Computed values

HfZrO4 (space group Pc), Co on Hf's site, net spin 3 μB at charge -2 and 2 μB at charge -3 by DD-r²SCAN + one-dimensional multiphonon theory with HSE06 coupling (remark: a real capture probably passes through an excited state; other routes probably dominate; such values missed their lab check badly, and real capture can be far faster) -> direct multiphonon capture cross-section at 300 K (electron capture at charge -2) 2.6e-22 cm²